DFT results

ordered GaP0.25As0.5Sb0.25 (Pm), under biaxial strain of -1.2% in the (001) plane
functional: DFT-PBE
remark: doubtful: the gap is so narrow that the bands may be crossed or inverted
calculated band gap: 0.02 eV

PtTiSi2 (Pm), uniaxial [100] strain of +3%, laterally clamped
functional: DFT-PBE
calculated band gap: 0.00 eV

ordered Ge0.75Sn0.25 (P-4m2), uniaxial [110] strain of +2.4%, laterally clamped
functional: DFT-PBE
calculated band gap: 0.00 eV

ordered Mg0.5Cd0.25Zn0.25Se (Pm), +1% uniaxial deformation along [100]
functional: PBE0@PBE
calculated band gap: 3.07 eV

BiAsSe2Te, sheet, -2% biaxial strain in its plane
functional: HSE03
calculated band gap: 1.39 eV

GeSi3O8 (P2/m), -3.6% uniaxial strain along [100], other dimensions held
functional: PBE0
calculated band gap: 6.70 eV

SnTl2Te3 (C2/m), under biaxial strain of -2.4% in the (001) plane
functional: rev-vdW-DF2
calculated band gap: 0.00 eV

Cs2Au2Br5F (Fmm2)
functional: DFT-PBEsol
calculated band gap: 1.03 eV